At the hybrid DFT (HSE06) level, CuPdIn [C2/m] shows an E_form of -0.42 eV atom⁻¹. At the r2SCAN+SOC level, CsSn4Bi3 [P4/mmm] shows a density of states within about 0.2 eV of the Fermi energy of 0.431 states/eV per atom.